Computed values

compound  symmetry  functional  formation energy from the elements [eV per atom]
Hf₂BiP  P6₃/mmc, no. 194  r²SCAN  -0.9
La₂Ir₃PtAl₄  P-4m2, no. 115  r²SCAN  -1.0
Sc₄BiPTe₂  P2/m, no. 10  r²SCAN  -1.3
Tl2ZnNp3O12  C2/m  r²SCAN  -2.3
Rb₂W₂O₇ (rubidium ditungstate)  Pbam, no. 55  r²SCAN  -2.4
La₄BiAs₂Se  P2/m, no. 10  r2SCAN+rVV10  -1.8
Pd₃Pt₃B₂  Cmcm, no. 63  r²SCAN  -0.2
CsRbGeSe2S  C2/m  r2SCAN+rVV10  -1.1